Calculated properties

r²SCAN gives the (001) surface of KHg2AlTe4 (space group I222) a γ<sub>surf</sub> of 0.12 J/m2. r²SCAN predicts that zirconium disilicide (space group P4<sub>2</sub>/nmc, No. 137) has a volumetric mass density of 4.87 g cm⁻³, an energy above the convex hull of competing phases of -4 meV atom⁻¹, an atomisation energy per atom of 5.67 eV per atom and an electronic DOS g(E<sub>F</sub>) of 0.20 per eV per atom. Experiment gives ZrSi2 (orthorhombic, Cmcm) a density of 4880 kg/m³. r²SCAN gives L21 InAu<sub>2</sub>La a volume per atom of 23.3 Å³/atom. r2SCAN+rVV10 gives Cs3SbF6 (space group R3) a calculated E<sub>g</sub> of 4.99 eV.